Relaxed structures from a DFT study of Mg on Al's site at the Al core of the 90° Shockley partial in AlAs (F-43m)

They can include metastable forms and reference structures, such as a clean host or a free molecule. Learned potentials proposed many of the starting structures, and made any amorphous part.

The defect in the dipole's cell (Al287As288Mg, charge +2, net moment 1 μB), relaxed in r2SCAN:
576
Lattice="19.6482 -19.728 0.0167 22.0094 19.728 -0.0284 0 0 16.0645" pbc="T T T"
As 10.991 -10.28 0.014
As 17.98 -10.27 0.006
Al 20.303 -9.451 0.004
As 20.338 -6.988 0.011
As 27.228 -6.992 0.009
Al 8.613 -6.163 0.008
Al 22.658 -6.161 0.008
Al 29.537 -6.206 0.029
Al 15.71 -6.15 0.001
As 8.531 -3.703 0.001
As 15.83 -3.684 -0.002
As 22.785 -3.696 0.008
As 29.603 -3.74 0.023
Al 18.197 -2.869 0.008
Al 25.108 -2.863 -0.002
As 18.517 -0.419 0.005
As 35.485 2.832 0.002
As 21.183 2.874 0.004
As 14.423 3.038 0.014
Al 23.518 3.712 -0.001
Al 16.71 3.779 0.021
As 30.653 6.108 0.035
As 16.764 6.216 0.022
As 23.632 6.169 0.002
Al 12.17 7.022 0.002
Al 19.063 7.014 0.01
Al 25.964 6.981 0.004
Al 32.992 6.959 -0.003
As 25.999 9.445 -0.003
As 12.16 9.451 0.001
As 19.074 9.463 0.011
Al 14.466 10.237 0.038
Al 21.375 10.288 -0.002
Al 28.327 10.263 0.006
As 21.331 12.748 -0.011
As 28.3 12.731 -0.015
Al 16.727 13.492 -0.001
Al 23.638 13.569 -0.019
Al 30.637 3.627 0.097
As 14.434 12.679 0.08
Al 31.921 -3.013 0.232
Al 13.972 0.65 0.292
As 32.479 -0.606 0.742
Al 11.662 0.665 1.45
As 34.783 -0.613 1.741
As 12.263 -3.594 1.898
As 28.841 -0.471 1.946
Al 24.352 0.428 1.94
Al 39.346 0.435 1.943
Al 6.497 3.764 1.943
As 22.03 19.31 1.936
As 16.996 -16.842 1.998
Al 19.31 -16.015 1.995
As 19.184 -13.558 2.005
As 26.074 -13.522 1.992
Al 14.483 -12.765 2.012
Al 21.493 -12.737 2.001
As 14.477 -10.281 2.01
As 21.454 -10.278 2.009
As 28.338 -10.255 2.008
Al 30.653 -9.504 2.021
Al 9.83 -9.428 2.028
Al 16.813 -9.449 2.014
Al 23.759 -9.447 2.01
As 30.643 -7.074 2.023
As 16.851 -6.975 2.022
As 23.786 -6.99 2.014
As 9.845 -6.934 2.013
Al 19.191 -6.161 2.019
Al 26.093 -6.178 2.013
Al 12.191 -6.09 1.969
As 5.032 -3.685 2.007
As 19.317 -3.695 2.026
As 26.189 -3.717 2.008
Al 35.152 -3.044 2.015
Al 21.661 -2.861 2.012
Al 28.497 -2.929 2.021
Al 7.358 -2.841 2.03
Al 14.701 -2.833 2.004
As 21.991 -0.409 1.993
Al 4.631 0.423 2.002
As 4.245 2.869 1.982
As 17.766 2.872 2.028
As 24.686 2.875 1.997
As 10.995 2.982 1.953
Al 34.205 3.581 2.014
Al 20.073 3.709 2.022
Al 27.057 3.676 2.003
Al 13.261 3.844 1.993
As 27.139 6.144 2.008
As 34.155 6.076 1.996
As 20.18 6.166 2.019
As 13.308 6.266 2.022
Al 29.486 6.949 2.046
Al 8.711 7.041 1.972
Al 15.621 7.013 2.029
Al 22.491 6.999 2.013
As 29.515 9.435 2.015
As 15.62 9.45 2.041
As 22.524 9.461 2.008
Al 17.918 10.265 2.02
Al 24.841 10.283 2.004
As 17.875 12.717 2.017
As 24.811 12.748 1.993
Al 20.165 13.554 1.998
Al 27.132 13.575 1.993
As 20.048 16.013 1.979
Al 22.336 16.852 1.967
Al 32.935 -6.296 2.129
As 7.026 -0.378 2.089
As 15.216 -0.424 2.108
Al 17.51 0.417 2.062
As 31.769 2.78 2.152
As 32.891 -3.862 2.27
Al 31.076 0.412 2.476
As 11.684 -0.384 3.732
Al 11.156 -2.801 3.948
As 38.132 -0.42 3.893
Al 27.688 0.416 3.901
Al 35.749 0.419 3.874
As 20.455 -16.852 4.006
Al 22.749 -16.017 4.005
As 15.685 -13.564 4.016
As 22.635 -13.565 4.012
Al 18.012 -12.739 4.013
Al 24.926 -12.733 4.011
As 10.996 -10.293 4.027
As 17.981 -10.275 4.019
As 24.886 -10.285 4.018
Al 20.304 -9.455 4.018
Al 27.183 -9.478 4.017
Al 13.318 -9.418 4.015
As 20.338 -6.992 4.023
As 27.182 -7.043 4.022
As 13.34 -6.925 4.003
Al 29.497 -6.329 4.03
Al 22.655 -6.162 4.021
Al 8.68 -6.059 4.02
Al 15.698 -6.132 4.034
As 29.487 -3.913 4.012
As 36.288 -3.766 4.045
As 22.775 -3.701 4.02
As 8.703 -3.538 4.01
Al 3.796 -2.885 4.004
Al 18.182 -2.856 4.038
Al 25.095 -2.877 4.013
As 3.456 -0.43 3.968
As 25.38 -0.42 3.984
Al 1.13 0.423 3.968
Al 20.9 0.423 4.039
As 28.209 2.836 4.034
As 14.32 2.879 3.984
As 21.205 2.873 4.024
As 35.465 2.86 4
As 7.61 3.034 3.987
Al 16.631 3.699 4.025
Al 23.536 3.709 4.011
Al 37.809 3.702 3.974
Al 9.895 3.843 3.957
As 16.724 6.154 4.033
As 23.648 6.172 4.015
As 9.865 6.269 3.976
Al 32.994 6.945 4.012
Al 12.167 7.046 4.023
Al 19.031 6.978 4.024
Al 25.978 6.993 4.014
As 19.057 9.433 4.023
As 12.154 9.475 4.028
As 26.021 9.465 4.009
Al 21.36 10.269 4.015
Al 28.352 10.3 4.015
As 21.319 12.729 4.006
As 28.355 12.788 3.998
Al 16.727 13.506 4.033
Al 23.624 13.553 3.997
As 23.503 16.013 3.979
Al 18.886 16.854 3.976
As 15.797 -3.66 4.053
As 18.55 -0.411 4.1
Al 14.039 0.42 4.08
Al 7.953 0.64 4.121
Al 30.622 3.62 4.148
As 30.649 6.101 4.078
Al 14.471 10.224 4.055
As 14.451 12.656 4.096
Al 31.699 -3.038 4.272
As 31.18 -0.621 4.805
Al 10.485 0.659 5.556
As 28.867 -0.617 5.781
As 34.814 -0.478 5.916
Al 39.304 0.423 5.916
As 22.006 19.312 5.937
As 16.971 -16.851 6.013
Al 19.292 -16.023 6.017
As 19.172 -13.564 6.024
As 26.071 -13.52 6.028
Al 14.519 -12.725 6.027
Al 21.484 -12.743 6.026
As 14.493 -10.252 6.023
As 21.445 -10.284 6.029
As 28.338 -10.253 6.026
Al 23.75 -9.457 6.027
Al 9.831 -9.433 6.033
Al 16.828 -9.442 6.029
As 16.864 -6.976 6.032
As 23.771 -7.003 6.032
As 9.843 -6.941 6.024
Al 19.2 -6.162 6.034
Al 26.08 -6.209 6.034
Al 12.183 -6.085 6.025
As 26.151 -3.758 6.03
As 5.01 -3.71 6.007
As 19.327 -3.701 6.038
As 12.239 -3.586 6.029
Al 28.461 -3.036 6.01
Al 7.33 -2.864 5.992
Al 21.668 -2.866 6.033
Al 35.129 -2.941 6.034
As 6.823 -0.432 5.974
As 22.004 -0.416 6.048
Al 4.509 0.424 5.989
Al 24.332 0.439 6.016
As 4.234 2.877 5.997
As 17.74 2.867 6.036
As 24.671 2.884 6.027
As 10.979 2.999 5.963
Al 20.061 3.697 6.027
Al 27.028 3.698 6.021
Al 34.284 3.693 6.045
Al 6.494 3.766 6.03
Al 13.294 3.757 6.003
As 13.294 6.199 6.017
As 20.172 6.157 6.03
As 27.13 6.16 6.028
As 34.204 6.155 6.02
Al 8.711 7.038 5.992
Al 15.602 6.987 6.041
Al 22.487 6.988 6.022
As 22.519 9.45 6.021
As 29.51 9.448 6.029
Al 17.913 10.244 6.031
Al 24.837 10.27 6.016
As 17.878 12.692 6.028
As 24.802 12.734 6.004
Al 20.161 13.553 6.011
Al 27.122 13.555 6.001
As 20.039 16.015 5.988
Al 22.327 16.853 5.983
Al 30.648 -9.483 6.052
As 30.641 -7.049 6.059
Al 32.945 -6.289 6.115
Al 14.651 -2.803 6.076
Al 17.353 0.425 6.091
Al 29.474 6.97 6.062
As 15.611 9.43 6.06
As 32.91 -3.851 6.198
As 14.95 -0.349 6.209
As 31.95 2.834 6.17
Al 32.599 0.456 6.484
As 10.176 -0.429 7.737
Al 10.835 -2.826 7.942
Al 27.931 0.42 7.918
Al 35.971 0.398 7.879
As 20.456 -16.855 8.023
Al 22.755 -16.024 8.035
As 15.687 -13.559 8.037
As 22.644 -13.564 8.031
Al 18.014 -12.735 8.037
Al 24.929 -12.703 8.033
As 10.992 -10.28 8.048
As 17.98 -10.27 8.04
As 24.902 -10.254 8.035
Al 20.303 -9.452 8.04
Al 13.321 -9.429 8.036
Al 27.208 -9.446 8.038
As 20.338 -6.988 8.045
As 27.228 -6.994 8.043
As 13.355 -6.944 8.024
Al 8.611 -6.169 8.029
Al 15.709 -6.15 8.043
Al 22.657 -6.161 8.042
As 36.281 -3.792 8.022
As 8.525 -3.712 8.01
As 15.828 -3.686 8.049
As 22.785 -3.697 8.042
Al 3.808 -2.881 8.022
Al 25.108 -2.863 8.032
As 3.453 -0.426 8.018
As 25.543 -0.417 7.962
As 38.278 -0.432 7.961
Al 1.111 0.416 7.996
Al 7.88 0.406 7.985
Al 20.858 0.423 8.038
As 35.484 2.831 8.035
As 7.63 2.876 7.998
As 21.182 2.871 8.041
As 28.241 2.857 8.006
As 14.405 3.017 8.037
Al 23.517 3.71 8.033
Al 37.811 3.707 8.009
Al 9.854 3.821 7.966
Al 16.695 3.767 8.045
As 9.852 6.248 7.995
As 16.755 6.205 8.049
As 23.631 6.167 8.035
Al 12.163 7.013 8.02
Al 19.056 7.006 8.039
Al 25.963 6.978 8.037
Al 32.993 6.959 8.031
As 12.157 9.444 8.029
As 25.997 9.441 8.029
As 19.068 9.456 8.042
Al 21.369 10.281 8.028
Al 28.326 10.258 8.036
As 21.323 12.74 8.02
As 28.297 12.725 8.015
Al 16.725 13.49 8.03
Al 23.629 13.559 8.012
As 23.509 16.019 7.992
Al 18.89 16.831 8.002
Al 29.537 -6.206 8.061
As 29.603 -3.74 8.054
Al 18.195 -2.871 8.051
As 18.516 -0.422 8.068
Al 30.638 3.627 8.129
As 30.654 6.108 8.067
Al 14.462 10.233 8.067
As 14.432 12.676 8.111
Al 31.922 -3.014 8.264
Al 13.959 0.626 8.307
As 32.481 -0.607 8.774
Al 11.609 0.709 9.361
As 34.785 -0.614 9.775
As 12.22 -3.544 9.936
As 10.984 3.012 9.949
As 16.995 -16.844 10.034
Al 19.309 -16.017 10.036
As 19.185 -13.56 10.04
As 26.077 -13.533 10.023
Al 14.483 -12.765 10.046
Al 21.495 -12.739 10.041
As 14.477 -10.28 10.044
As 21.456 -10.28 10.043
As 28.341 -10.266 10.042
Al 16.814 -9.451 10.05
Al 30.654 -9.506 10.05
Al 23.76 -9.448 10.045
As 23.788 -6.992 10.047
As 9.838 -6.929 10.042
Al 26.095 -6.18 10.046
Al 12.174 -6.058 10.002
As 5 -3.722 10.036
As 26.191 -3.719 10.04
Al 35.153 -3.045 10.048
Al 7.311 -2.862 10.014
Al 21.662 -2.863 10.047
Al 14.672 -2.836 10.044
As 6.93 -0.452 9.997
As 28.844 -0.472 9.977
As 21.995 -0.411 10.033
Al 4.614 0.406 10.019
Al 24.354 0.427 9.975
Al 39.345 0.433 9.985
As 4.264 2.862 10.014
As 24.687 2.874 10.03
Al 34.205 3.581 10.047
Al 6.532 3.746 10.016
Al 27.057 3.676 10.036
Al 13.252 3.857 10.003
As 27.139 6.143 10.04
As 34.154 6.076 10.03
As 20.171 6.16 10.049
As 13.307 6.276 10.045
Al 8.714 7.027 10.011
Al 22.483 6.992 10.044
As 29.514 9.434 10.047
As 22.515 9.452 10.039
Al 24.832 10.27 10.036
As 17.873 12.716 10.049
As 24.796 12.731 10.023
Al 20.164 13.552 10.031
Al 27.114 13.551 10.024
As 20.046 16.011 10.012
Al 22.333 16.849 10.002
As 22.026 19.307 9.989
Al 9.828 -9.423 10.058
As 30.643 -7.076 10.053
As 16.851 -6.978 10.059
Al 19.191 -6.163 10.055
As 19.319 -3.698 10.064
Al 28.498 -2.93 10.053
Al 17.471 0.417 10.112
As 17.748 2.869 10.059
Al 20.062 3.703 10.054
Al 29.486 6.949 10.078
Al 15.621 7.014 10.055
As 15.62 9.451 10.071
Al 17.918 10.265 10.051
Al 32.935 -6.297 10.161
As 15.154 -0.422 10.165
As 31.769 2.78 10.185
As 32.891 -3.862 10.302
Al 31.077 0.413 10.508
As 11.374 -0.311 11.783
As 38.133 -0.42 11.935
Al 27.692 0.416 11.933
Al 35.75 0.419 11.91
Mg 8.253 0.485 11.948
As 20.468 -16.855 12.041
Al 22.769 -16.031 12.039
As 15.686 -13.566 12.048
As 22.644 -13.574 12.046
Al 18.013 -12.742 12.047
Al 24.935 -12.739 12.042
Al 27.187 -9.482 12.049
Al 13.314 -9.412 12.044
As 13.333 -6.915 12.028
Al 8.662 -6.063 12.048
As 29.489 -3.914 12.044
As 8.645 -3.552 12.033
Al 3.8 -2.887 12.038
Al 25.098 -2.877 12.044
Al 11.072 -2.796 11.992
As 3.486 -0.43 12.021
As 25.386 -0.422 12.017
Al 1.157 0.42 12.013
As 14.29 2.907 12.015
As 35.465 2.859 12.034
As 7.653 2.971 12.014
Al 23.532 3.706 12.042
Al 37.809 3.7 12.008
Al 9.877 3.832 11.968
As 23.644 6.168 12.046
As 9.888 6.262 12.017
Al 32.993 6.948 12.045
Al 25.975 6.989 12.046
As 26.016 9.459 12.041
Al 21.358 10.268 12.048
Al 28.347 10.292 12.047
As 21.318 12.728 12.038
As 28.344 12.776 12.029
Al 23.623 13.552 12.03
As 23.505 16.011 12.013
Al 18.889 16.854 12.011
As 10.992 -10.288 12.06
As 17.983 -10.278 12.051
As 24.889 -10.289 12.05
Al 20.305 -9.458 12.051
As 20.341 -6.996 12.056
As 27.184 -7.046 12.055
Al 29.499 -6.331 12.062
Al 22.658 -6.165 12.053
Al 15.694 -6.131 12.067
As 36.29 -3.764 12.078
As 15.787 -3.659 12.085
As 22.78 -3.704 12.052
Al 18.175 -2.859 12.07
As 18.533 -0.412 12.134
Al 20.891 0.422 12.072
Al 13.935 0.465 12.089
As 28.21 2.837 12.067
As 21.198 2.872 12.055
Al 16.62 3.701 12.054
As 30.649 6.102 12.11
As 16.718 6.157 12.064
Al 19.028 6.977 12.055
Al 12.177 7.059 12.051
As 19.055 9.433 12.055
As 12.159 9.485 12.058
Al 14.476 10.229 12.086
As 14.454 12.66 12.128
Al 16.729 13.509 12.065
Al 30.623 3.622 12.181
Al 31.7 -3.039 12.304
As 31.181 -0.622 12.837
As 28.869 -0.618 13.814
As 34.811 -0.478 13.949
As 16.976 -16.85 14.045
Al 19.299 -16.026 14.046
As 14.492 -10.253 14.048
As 5.016 -3.711 14.041
As 12.22 -3.582 14.046
Al 28.462 -3.037 14.042
As 6.975 -0.413 14.015
Al 4.644 0.41 14.005
Al 24.335 0.439 14.044
Al 39.317 0.424 13.953
Al 11.013 0.67 13.963
As 4.273 2.865 14.024
As 11.007 3.055 14.022
Al 6.538 3.754 14.013
Al 8.718 7.033 14.023
Al 24.837 10.27 14.048
As 24.804 12.735 14.037
Al 20.166 13.558 14.044
Al 27.123 13.557 14.032
As 20.047 16.02 14.022
Al 22.336 16.856 14.017
As 22.024 19.314 13.979
As 19.176 -13.566 14.056
As 26.082 -13.528 14.059
Al 14.518 -12.726 14.057
Al 21.489 -12.747 14.053
As 21.448 -10.287 14.061
As 28.344 -10.257 14.059
Al 23.752 -9.459 14.057
Al 30.651 -9.482 14.085
Al 9.827 -9.429 14.067
Al 16.827 -9.444 14.058
As 16.865 -6.979 14.06
As 23.773 -7.005 14.064
As 30.642 -7.049 14.092
As 9.833 -6.934 14.056
Al 32.946 -6.288 14.148
Al 19.201 -6.164 14.063
Al 26.081 -6.209 14.064
Al 12.175 -6.086 14.051
As 26.152 -3.758 14.061
As 19.329 -3.704 14.065
Al 21.67 -2.868 14.062
Al 35.13 -2.94 14.067
Al 7.327 -2.837 14.053
Al 14.631 -2.802 14.1
As 22.007 -0.418 14.072
Al 17.32 0.435 14.109
As 17.73 2.872 14.065
As 24.671 2.884 14.057
Al 20.057 3.698 14.057
Al 27.028 3.698 14.053
Al 34.283 3.693 14.077
Al 13.326 3.813 14.056
As 13.307 6.24 14.055
As 20.17 6.158 14.062
As 27.129 6.16 14.06
As 34.202 6.156 14.051
Al 15.619 7.005 14.078
Al 22.486 6.988 14.054
Al 29.474 6.97 14.095
As 15.619 9.443 14.094
As 29.508 9.448 14.062
As 22.519 9.45 14.053
Al 17.921 10.252 14.065
As 17.883 12.699 14.062
As 32.91 -3.85 14.231
As 14.878 -0.332 14.212
As 31.949 2.834 14.203
Al 32.597 0.456 14.517
As 10.213 -0.469 15.913
Al 27.931 0.42 15.95
Al 35.97 0.399 15.909
Al 22.767 -16.028 16.041
As 13.359 -6.954 16.043
Al 10.862 -2.876 16.004
As 3.525 -0.41 16.035
As 25.543 -0.417 15.992
As 38.276 -0.432 15.989
Al 1.157 0.419 16.025
Al 7.917 0.44 16.044
As 7.647 2.898 16.028
As 28.241 2.857 16.038
Al 37.812 3.708 16.038
As 9.862 6.253 16.032
As 23.525 16.031 16.028
Al 18.891 16.833 16.034
As 20.467 -16.855 16.05
As 15.687 -13.558 16.067
As 22.648 -13.567 16.059
Al 18.014 -12.735 16.066
Al 24.932 -12.703 16.053
As 24.904 -10.254 16.066
Al 13.323 -9.435 16.062
Al 27.208 -9.443 16.065
As 36.283 -3.79 16.055
Al 3.827 -2.869 16.051
Al 20.86 0.425 16.055
Al 9.877 3.828 16.053
